chalcopyrite CdSnAs₂, Bi-on-Cd substitution (BiCd), 1 out of 8
functional: DFT-LDA
remark: doubtful: it includes the strain energy of another functional's geometry
substitution energy: 1.53 eV

Co₂ZrSi₂ (I4/mmm), Sr-on-Zr substitution (SrZr), 1 out of 5
functional: DFT-LDA
remark: doubtful: it includes the strain energy of another functional's geometry
substitution energy: 2.11 eV

Heusler ZrAu2In (Fm-3m), Cu substituting for Au, 1 in 16
functional: DFT (PBEsol)
substitution energy: 0.63 eV

BaSr₂Pd (Cmcm), Hf-on-Sr substitution (HfSr), 1 out of 12
functional: MS1
remark: doubtful: it includes the strain energy of another functional's geometry
substitution energy: 1.31 eV

Ta₃MoN₄ (P2/m), As-on-N substitution (AsN) (next to 1 Mo and 5 Ta), 1 out of 16
functional: DFT (PBEsol)
substitution energy: 4.90 eV

V₂Se (P4/nmm), I-on-Se substitution (I_Se), 1 out of 8
functional: rev-vdW-DF2
remark: doubtful: it includes the strain energy of another functional's geometry
substitution energy: 1.44 eV

chalcopyrite CuInS₂ (I4̄2d), Sr-on-In substitution (SrIn), 1 out of 8
functional: GAM
remark: doubtful: it includes the strain energy of another functional's geometry
substitution energy: -1.18 eV

Rb₄CdCl₆ (R3̄c), Na-on-Rb substitution (NaRb) (8-fold site), 1 out of 16
functional: DFT (r2SCAN)
substitution energy: 0.85 eV

rhombohedral CdSnO₃, H-on-O substitution (HO), 1 out of 24
functional: DFT (PBEsol)
substitution energy: 3.67 eV

GeSb₂Te₄ (R3m), Se-on-Ge substitution (SeGe), 1 out of 4
functional: r2SCAN+rVV10
remark: doubtful
substitution energy: 0.80 eV

ordered Ta₀.₅Nb₀.₅Al (P4/mmm), W-on-Ta substitution (WTa), 1 out of 8
functional: MS1
remark: doubtful: it includes the strain energy of another functional's geometry
substitution energy: 0.66 eV

Ta₅GaB₂ (Fmmm), C-on-B substitution (CB), 1 out of 8
functional: PET-OMAD-S (machine-learned potential)
substitution energy: 0.90 eV